DFT results

Q: What does OFR2 give for B2 AlIr?
A: The density of states within about 0.4 eV of the Fermi level is 0.359 states/eV per atom.

Task: estimate the SOGGA result for neutral Zn on the Ru site (Zn_Ru) in ZnRhRuTi (P4mm) (supercell of 32 atoms).
Answer: density of states within about 0.4 eV of the Fermi level 0.454 states/eV per atom